DFT results

Calculations on the (100) surface of Pt2GeSi (Pmn21) (5.5 Å film) with PBEsol yield an E<sub>vac</sub> − E<sub>F</sub> of 4.85 eV.
Calculations on a nanosheet of boron nitride (P-6m2) (1L) with PBEsol yield a conduction band minimum below the vacuum level of 1.26 eV. As measured, BN (cubic, F-43m) has an electron affinity of -0.3 eV.
With r2SCAN, we obtain for a slab model of the (110) surface of RuTi (thickness t ≈ 9 Å) an E<sub>vac</sub> − E<sub>F</sub> of 4.64 eV.
Calculations on CaPd<sub>2</sub>Ge<sub>2</sub> (I4/mmm) with r2SCAN yield a density of states N(E) averaged over approximately E<sub>F</sub> ± 0.2 eV of 0.488 states/eV per atom.